Simulation summary

We ran BEEF-vdW on the (001) facet of tetragonal In₈Mg (space group I4/mmm) (9.8 Å thin film) and found that its work function is 4.00 eV. We ran HSE06 hybrid DFT on the (110) facet of tetragonal NiCo₃Mn₄ (space group P4/mmm) (4.0 Å thin film) and found that its work function is 3.69 eV. When the (100) surface of Ga2Sn2Bi (space group P4/mbm) (8.6 Å film) is calculated with r2SCAN meta-GGA, the work function is 4.26 eV. We ran r2SCAN meta-GGA on the (001) facet of tetragonal NiSe (space group P4₂/mnm) (10.7 Å thin film) and found that its work function is 4.99 eV.